Calculated properties

* amorphous HfO2 with 6.7 OH/nm², reaction O-H* + HfCl4 → O-HfCl3* + HCl at a full inhibitor layer of phenylphosphonic acid (bound by PhPO3H2 + OH* → PC6H5O3* + H* + H2O; 3.3 per nm²), 1.19 nm² of surface per supercell: rev-vdW-DF2//r2SCAN+rVV10 (remark: not checked against measurements; an unconfirmed saddle; one patch of a glass that a learned potential made) energy of the transition state with respect to the separated reactants 0.22 eV, E_a from the adsorbed state 1.06 eV, TS energy on the inhibited surface relative to that on the uninhibited surface, each at its best site 1.54 eV
* Mo(110) + (2×1)-O(3-fold hollow) at θ = 1/2, tricarbonyl(trimethylenemethane)ruthenium adsorbed on a full inhibitor layer of (dimethylamino)trimethylsilane (bound by SiMe3(NMe2) → SiC3H9* + C2H6N*; 1.1 per nm²), less one molecule per cell,, 1.82 nm² of surface per supercell: r2SCAN+rVV10 (remark: not checked against measurements) molecular adsorption energy (negative if bound) -0.80 eV
* bare ruthenium(0001), reaction [C2H3O2]* + Ru(acac)2(CO)2 → [C2H3O2]Ru(acac)2(CO)* + CO (Ru(acac)2(CO)2 = bis(acetylacetonato)dicarbonylruthenium) at a full inhibitor layer of acetic acid (bound by AcOH → C2H3O2* + ½ H2; 7.6 per nm²), 1.57 nm² of surface per supercell: r2SCAN+rVV10 (remark: not checked against measurements) reaction energy with the products still adsorbed, referenced to the separated reactants 1.16 eV, overall reaction energy, separated reactants to separated products 1.42 eV
* bare TiN(100) slab, reaction [C6H5O]* + Ru(tmm)(CO)3 → [C6H5O]Ru(tmm)(CO)2* + CO (Ru(tmm)(CO)3 = tricarbonyl(trimethylenemethane)ruthenium) at a full inhibitor layer of phenol (bound by phenol → C6H5O* + ½ H2; 5.6 per nm²), less one molecule per cell,, 1.78 nm² supercell, gas pressure 10 Pa: transition-state theory on rev-vdW-DF2//r2SCAN+rVV10 (remark: not checked against measurements; from a constrained structure, not a true saddle; the final products' energy is unknown; with estimated vibrations) log10 of net reaction events per site per second at 150 °C, disregarding competing reactions -84.3, log10 of net reaction events per site per second at 250 °C, disregarding competing reactions -68.7, log10 of net reaction events per site per second at 350 °C, disregarding competing reactions -58.0
* W native oxide, modeled as a-WO3 with 4.1 OH/nm², reaction [C2H3O2]* + MoCl5 → Cl* + [C2H3O2]MoCl4 at a full inhibitor layer of acetic acid (bound by AcOH + OH* → C2H3O2* + H2O; 3.4 per nm²), 1.46 nm² supercell, gas pressure 10 Pa: transition-state theory on r2SCAN+rVV10 (remark: not checked against measurements; from a constrained structure, not a true saddle; one patch of a glass that a learned potential made; with estimated vibrations) log10 of net reaction events per site per second at 250 °C, disregarding competing reactions -9.0, log10 of net reaction events per site per second at 400 °C, disregarding competing reactions -7.3, log10 of net reaction events per site per second at 550 °C, disregarding competing reactions -6.2
* methylated amorphous SiO2 (a model of SiOCH), with 2.8 Si-CH3 and 1.4 OH per nm², reaction O-H* + Ni(dmap)2 → O-Ni(dmap)* + Hdmap (Ni(dmap)2 = bis(1-dimethylamino-2-propoxo)nickel), 1.45 nm² cell, gas at 10 Pa: transition-state theory on rev-vdW-DF2//r2SCAN+rVV10 (remark: this method missed its lab check on sticking probabilities; a lower path may exist; a spin crossing wasn't calculated; its electronic state is in doubt; one patch of a glass that a learned potential made; the slab may have a lower form) log10 of net reaction events per site per second at 150 °C, disregarding competing reactions -0.6, log10 of net reaction events per site per second at 250 °C, disregarding competing reactions 0.6, log10 of net reaction events per site per second at 350 °C, disregarding competing reactions 1.3, log10 of net reaction events per site per second at 450 °C, disregarding competing reactions 1.4
* bare copper(111), reaction Ru(EtCp)(dmpd) → C14H19Ru* + H* (by C-H scission; Ru(EtCp)(dmpd) = (2,4-dimethylpentadienyl)(ethylcyclopentadienyl)ruthenium) at a full inhibitor layer of butanethiol (bound by BuSH → C4H9S* + ½ H2; 6.1 per nm²), less one molecule per cell,, 1.48 nm² supercell, gas pressure 10 Pa: transition-state theory on r2SCAN+rVV10 (remark: not checked against measurements; a product has no bond to the surface, and might desorb; an unconfirmed saddle; with estimated vibrations) log10 of net reaction events per site per second at 150 °C, disregarding competing reactions -31.0, log10 of net reaction events per site per second at 250 °C, disregarding competing reactions -25.3, log10 of net reaction events per site per second at 350 °C, disregarding competing reactions -21.3
* bare tungsten(110), reaction [C4H9S]* + Mo(C6H6)2 → [C4H9S]Mo(C6H6)* + C6H6 at a full inhibitor layer of butanethiol (bound by BuSH → C4H9S* + ½ H2; 6.1 per nm²), 1.48 nm² supercell, gas pressure 10 Pa: transition-state theory on optB88-vdW//r2SCAN+rVV10 (remark: not checked against measurements; from a constrained structure, not a true saddle; with estimated vibrations) log10 of the first-order rate constant for reaction of the adsorbed species, in s⁻¹, at 250 °C -76.5